Simulation summary

Calculations on the elementary step AlH(CH$_{3}$)$_{2}$F* → AlH(CH$_{3}$)$_{2}$* + F* at the Al/Rh-terminated (110) surface of RhAl with r2SCAN+rVV10//rev-vdW-DF2 (remark: the same calculation in rev-vdW-DF2 missed its lab check; a pose with a barely broken bond is lower) yield an activation energy (E$_{a}$) relative to the adsorbed reactant state of 0.75 eV.